gaseous Te(OH)(OtBu), name: (tert-butoxo)(hydroxo)tellurium / ωB97M-V without VV10//ωB97X-D3(BJ) (remark: not checked against measurements) / mean static electronic polarizability: 14.7 Å³